Formula  Space group  Theory  Remark  Heat of formation [eV/atom]
monoclinic UCa2Sb2O10  C2/m, monoclinic  SevenNet-0 (machine-learned potential)  -  -2.28
rhombohedral RhRbS2  R3m, rhombohedral  r²SCAN+rVV10  doubtful: it includes the strain energy of another functional's geometry  -0.96
In3PBi2  P4/mmm  RPA@r²SCAN  -  0.12
tetragonal OsBa2N2  I4/mmm, tetragonal  r²SCAN  doubtful: it includes the strain energy of another functional's geometry  -0.58
rhombohedral Sn4AuNi2  R-3m, rhombohedral  GGA-PBEsol  -  -0.28
Zn4C  Pm-3m  PET-OMAD-S (machine-learned potential)  -  0.61
monoclinic V2WTaC4  C2/m, monoclinic  PET-OMat-S (machine-learned potential)  -  -0.34
tetragonal Ru2LaSrGe2  P4mm, tetragonal  optB88-vdW  doubtful: it includes the strain energy of another functional's geometry  -0.56
In5B2N5P2  R3m  rev-vdW-DF2  -  0.35
Na2AlBO4  I-4  r²SCAN  -  -2.62
orthorhombic Ba4SbTe2I  Cmme, orthorhombic  r²SCAN  -  -1.90
Mo3VS8  Cmcm  rVV10  -  -0.97
rhombohedral In2Ta3Te6  R32, rhombohedral  r²SCAN  -  -0.33
cubic Sc3Te4  I-43d, cubic  HSE  doubtful: it includes the strain energy of another functional's geometry  -1.20
AgAsF4  P4/mmm  vdW-DF-C09  doubtful: it includes the strain energy of another functional's geometry  -1.67
OsAsP  P2/m  WC  doubtful: it includes the strain energy of another functional's geometry  -0.36